Simulation summary

At the transition-state theory on rev-vdW-DF2//r2SCAN+rVV10 (no better than guessing on published processes) level, the initial uptake of (2,4-dimethylpentadienyl)(ethylcyclopentadienyl)ruthenium after the inhibitor butylphosphonic acid (100 Pa; a layer with a one-molecule gap in each cell wherever it stays, which leaves SiOCH with none) on bare Ru(0001) versus methylated amorphous SiO2 (a model of SiOCH), with 2.8 Si-CH3 and 1.4 OH per nm² (precursor at 10 Pa) (remark: this method missed its lab check on sticking probabilities; first steps on ideal surfaces, not a film's selectivity; one patch of a glass that a learned potential made; the slab may have a lower form; this approach missed its lab check on selectivity; uptake on Ru(0001) is rough; uptake on SiOCH may be too low) shows a lg of the substrate-to-substrate uptake rate ratio, Ru(0001) divided by SiOCH, T = 250 °C of -20.3.